Computed values

crystal & system & theory & remark & E$_b$(F) referenced to F interstitial 4.7 Å inside a-SiO$_2$, bound > 0, E$_F$ = E$_C$ of a-Al$_2$O$_3$ [eV] \\
\hline
an O vacancy with added F near the interface of amorphous Al2O3 on amorphous SiO2 & 0.6 Å into the amorphous Al2O3 from interface 1 & r2SCAN & one site in one model; includes a wider rearrangement of the stack; not checked against measurements & 0.74 \\